Task: estimate the PBEsol result for a two-dimensional crystal of BiInSnTe$_4$ (+2% uniaxial strain along the shortest lattice vector) (remark: doubtful).
Answer: ionization potential 5.08 eV

Task: estimate the MACE-MPA-0 (machine-learned potential) result for AlNi$_2$Ba$_2$ [No. 71].
Answer: lowest optical phonon at the zone centre (negative if imaginary) 54.62 cm⁻¹

Task: estimate the r2SCAN result for α-nickel(II) sulfide (-1.5% biaxial strain parallel to (0001)).
Answer: lattice constant a 3.362 Å, lattice constant c 5.292 Å, density 5.820 g/cm³, mean distance to the nearest neighbour 2.349 Å, shortest distance from Ni to its first shell of neighbours 2.349 Å and longest distance from Ni to its first shell of neighbours 2.646 Å
As measured, unstrained NiS (NiAs type, P63/mmc) has a density of 5.5 g/cm³. As measured, unstrained NiS (β, hexagonal, P63/mmc) has a = 9.62 Å.

Task: estimate the PBEsol result for hafnium germanate (HfGeO$_4$) [No. 65].
Answer: mean electronic relative permittivity 4.688 and long-wavelength refractive index (mean over directions) 2.165

Q: What does r2SCAN give for HfCaN$_2$ [No. 141] (fixed CaTiN$_2$ cell)?
A: The mean distance to the nearest neighbour is 2.156 Å and the mean distance from the Hf site to its 6 nearest neighbours is 2.226 Å.

Q: What does OFR2 give for Ga$_2$InY$_2$Sb$_5$ [No. 107]?
A: The formation energy is -0.41 eV per atom.

Task: estimate the r2SCAN result for PdTe [Fm-3m] (+0.5% biaxial strain in the (001) plane) (remark: without LO-TO splitting).
Answer: highest zone-center phonon frequency 142 cm⁻¹

Q: What does PBEsol give for ZrSrN$_2$ [No. 122] (at a pressure of 6 GPa)?
A: The hole mass (harmonic mean over directions) is 0.939 m_e.

Q: What does HSE06 give for Zr4Mo2C3 [P3m1]?
A: The density of states within about 0.2 eV of the Fermi level is 0.580 states/eV per atom.

Task: estimate the BEEF-vdW result for Ge$_5$Si$_4$C [No. 44] (+1% biaxial strain parallel to (001)).
Answer: computed band gap 0.00 eV

Q: What does r²SCAN+rVV10+SOC give for C$_{10}$H$_{10}$Cl$_4$N$_2$Pt [No. 12] (at a pressure of 3 GPa)?
A: The computed band gap is 0.88 eV.

Task: estimate the rev-vdW-DF2 result for Nb$_2$TaS$_3$Se$_3$ [No. 8].
Answer: volume 20.7 Å³ per atom

Task: estimate the PET-OMat-S (machine-learned potential) result for AgZrGe$_2$ [No. 129].
Answer: volume 18.4 Å³ per atom

Q: What does LDA give for a sheet of Hf3TiS8?
A: The electron affinity is 5.74 eV.

Q: What does PBEsol give for GaAl2P3 [Cc]?
A: The hole mass (harmonic mean over directions) is 0.299 m_e.

Q: What does PBEsol+DMFT give for V$_2$FeSi$_2$ [No. 127]?
A: The largest lasting moment of a d shell in the paramagnet is 1.055 μB, the largest instantaneous moment of a d shell is 1.912 μB and the mass enhancement of the quasiparticles is 2.562.